Within HSE06, Ir-for-Ni substitution at the NiSi/Si interface, NiSi(001) ∥ Si(001) (1.12×10¹⁴ per cm²) (remark: the contact is strongly strained; an idealized interface; the same calculation in r2SCAN failed its lab check) is found to have a site energy for Ni-site substitution in the third atomic plane of NiSi (referenced to the main interfacial site) of 0.05 eV, a site energy w.r.t. the main interface site (substituting for Ni, 4th NiSi atomic layer) of 0.00 eV and an E_rel (Ni site, NiSi interior, main interface site = 0) of 0.07 eV.